Formula & Space group & Theory & Result \\
\hline
Ag2MgGaF7 weberite & - & HSE06 & ε_∞ 2.34; RI 1.53; optical anisotropy Δn 0.013; reflectance in the transparent region below the gap 0.044; electronic polarizability 10.5 Å³ per formula unit \\
Ca4PtGa3 & Pmm2 & r2SCAN & total e–ph coupling constant 0.40; partial λ of the lowest three phonon branches relative to λ_tot 31 %; critical temperature for superconductivity 0.17 K; anisotropic T_c 0.61 K; McMillan superconducting critical temperature 0.21 K; Allen-Dynes superconducting critical temperature 0.21 K \\